| Formula | Space group | Case | Theory | Remark | Result |
|---|---|---|---|---|---|
| (100) surface of Si0.5Ge0.5 in the 2×1 reconstruction with one F at each end of every dimer | - | etch step (*Ge)(*GeF)(*Si)SiF + HF(g) → (*GeF)(*Si)SiF2 + *GeH (HF breaking the Si-Ge back bond), 1.22 nm² surface cell, reaction at Si breaking its 2.39 Å bond, initial-state bond distances 1.59 Å (F), 2.35 Å (Si), 2.39 Å (Ge) and 2.47 Å (Ge) | r2SCAN+rVV10 | one random arrangement of the alloy | Si-F distance at the transition state (a bond that the reaction forms) 1.86 Å; Ge-H distance at the transition state (a bond that the reaction forms) 1.99 Å; fluorine–hydrogen separation in the transition state for the bond that breaks 1.05 Å; silicon–germanium separation in the transition state for the bond that breaks 2.83 Å; lower bound on the imaginary frequency of the transition state 369 cm⁻¹ |
| 3C-carborundum | F-43m | potassium incorporated on the carbon sublattice, defects of charge +3, ignoring scattering from mobile carriers | HSE06 (partly with r2SCAN force constants) + T-matrix and Boltzmann transport | the same calculation in r2SCAN missed its lab check on dopants that give free carriers; the defect's scattering is probably a little low; may not be converged in the phonon mesh; rough, as it's largely extrapolated to long waves; from a small supercell, whose images affect the defect strongly | k_L (300 K, defect conc. 1e21 cm⁻³) 71.5 W/m·K |
| metathesis reaction TiI4 + AlH3 → TiHI3 + AlH2I in the gas phase | - | - | r2SCAN-D4//ωB97X-D3(BJ) | not checked against measurements | ΔH_r(T = 298 K) 27.2 kJ mol⁻¹ |
| hydroxylated monoclinic ZrO2(-111), with 4.5 bridging OH per nm² | - | F atom (bonded to Zr of the surface; F-surface Zr 1.99 Å; one of 2 alike) of reacted NF3 (split into NO (with O from the slab, with no bond to the surface) and 3 × F (on Zr)), coverage 0.75 per nm² | HSE06 ΔSCF on r2SCAN+rVV10 geometries | not checked against measurements; other products may be lower | F 1s core-level shift (CLS) from the line of F bound to N in gas-phase NF3 -6.36 eV |
| amorphous InGaZnO4 of low density (5.53 g/cm³) | - | H that isn't a hydroxyl's at interstitial H (charge 0; with a neutral H atom or a hole on O) | DFT (r2SCAN) | a learned potential made the glass; such forms are almost never the stable ones; most sites ionize in HSE06 | mean value of the isotropic ¹H hyperfine parameter over 10 sites 776 MHz; A_iso(¹H) (min. of 10 sites) 559 MHz; ¹H Fermi contact hyperfine coupling (highest of 10 sites) 1009 MHz; site-to-site variation in the isotropic ¹H hyperfine coupling (1σ, 10 sites) 162 MHz; isotropic ¹H hyperfine coupling (mean over the 3 sites where it's bonded to 1 In and 1 Zn) 892 MHz; isotropic ¹H hyperfine coupling (mean over the 6 sites where it's bonded to 2 Zn) 683 MHz |
| wurtzite-structure AlN with 4.17% of its cation sites occupied by Sc | - | zero pressure, one Al46Sc2N48 SQS, single-domain state | DFT (r2SCAN) | - | piezoelectric charge constant d33 5.8 pm/V; piezoelectric charge constant d31 -2.3 pm/V; piezoelectric charge constant d15 -2.5 pm/V; effective d33,f of a film clamped by its substrate, along c 4.34 pm/V |
| amorphous phase of In-Ga-Zn-O with 3:1:1 cation stoichiometry | - | O atom (neighbours In at 2.09 Å (which has 4 O), In at 2.21 Å (6 O), In at 2.26 Å (6 O), In at 2.27 Å (4 O); 2.47 Å from the defect) at an O vacancy (charge +1; the missing O was bonded to 2 In and 2 Zn; nearest metals Zn at 1.7 Å, In at 2.1 Å, Zn at 2.3 Å, In at 2.4 Å and In at 3.8 Å) | HSE06 on r2SCAN geometries | a learned potential made the glass; it may ionize in a larger cell; this form is never the stable one in HSE06 | l = 0 component of the spin population in the atom's PAW augmentation sphere 0.010 electrons; p contribution to the atom's net spin in its projector augmented-wave (PAW) sphere 0.064 electrons |
| gaseous SnH3(NCO)⁻ | - | doublet, anion of: trihydrido(isocyanato)tin | ωB97X-D3(BJ) | - | Sn Hirshfeld charge 0.10 e; minimum Hirshfeld atomic charge q(H) -0.18 e; max. Hirshfeld charge on one H atom -0.14 e; Hirshfeld charge on the isocyanato ligand -0.64 e; unpaired spin population on tin from Hirshfeld analysis 0.62; lowest Hirshfeld spin population on a single H atom 0.02 |
| rhodium aluminide (RhAl) | Pm-3m | randomly placed Ru atoms on Rh sites, defect-to-lattice-site ratio 11.8:100, corresponding to 24% of the rhodium positions | DFT (PBEsol) | - | density 8.20 g cm⁻³; volume change relative to the perfect crystal with the same number of lattice sites (uncertainty at least 0.5 percentage points) 0.0 % |
| wurtzite GaN with Sb on 4.17% of the cation sites | - | stress-free, one quasi-random Ga46Sb2N48 cell, single domain | r2SCAN+rVV10 | not checked against measurements | 31 component of the piezoelectric stress tensor e -0.36 C/m²; 15 component of the piezoelectric stress tensor e -0.26 C/m²; piezoelectric stress constant e31,f of a clamped thin film -0.44 C/m² |
| cyclo[C(CHCH)CHCHCHCHCH]_ads → cyclo[C(CCH)CHCHCHCHCH]_ads + H_ads at the molybdenum (110) surface | - | - | harmonic transition-state theory on RPBE//rev-vdW-DF2 | - | base-10 logarithm of the forward reaction rate constant in s⁻¹ at 200 °C 8.9; base-10 logarithm of the forward reaction rate constant in s⁻¹ at 300 °C 9.7; base-10 logarithm of the forward reaction rate constant in s⁻¹ at 400 °C 10.2; log10 of the backward rate constant in site⁻¹ s⁻¹ at 300 °C and unit coverages 3.1 |
| Al(N(CH3)2)Cl(ad) dissociation to AlCl(ad) + N(CH3)2(ad) over Al3Ta(110) with Al termination | - | - | harmonic transition-state theory on optB88-vdW//rev-vdW-DF2 | the same calculation in rev-vdW-DF2 missed its lab check on barriers | base-10 logarithm of the forward reaction rate constant in s⁻¹ at 200 °C 1.5; base-10 logarithm of the forward reaction rate constant in s⁻¹ at 300 °C 3.6; base-10 logarithm of the forward reaction rate constant in s⁻¹ at 400 °C 5.1; log10 of the backward rate constant in site⁻¹ s⁻¹ at 300 °C and unit coverages 9.2 |